DFT (PBEsol) run on Ba4Mg2PtAuSn4 (space group Imm2, orthorhombic) finished: average DOS within approximately ±0.4 eV of the Fermi level = 0.762 states/eV per atom, shear modulus (VRH average) = 13.99 GPa, isotropic Young's modulus in the Voigt–Reuss–Hill (VRH) scheme = 37.21 GPa, ν_H = 0.330, polycrystalline longitudinal elastic wave velocity v_l = 2.938 km/s, transverse elastic wave velocity in the polycrystal = 1.480 km/s
HSEsol run on Ti2W2Co2CuPt (space group Fmmm) finished: average DOS within approximately ±0.4 eV of the Fermi level = 0.607 states/eV per atom, highest phonon frequency at q = 0 for the cell used in the calculation = 343.1 cm⁻¹, energy of mixing ΔE_mix (reference states: TiWCoPt and TiWCoCu, both in space group Pmmm) = 13.43 meV/atom
HSE06 hybrid DFT run on Ca4Au4BiSb3 (space group P-43m, cubic) finished: average DOS within approximately ±0.4 eV of the Fermi level = 0.042 states/eV per atom
rev-vdW-DF2 run on Ti3V3MoW2Co3 (space group Imm2) finished: average DOS within approximately ±0.4 eV of the Fermi level = 0.818 states/eV per atom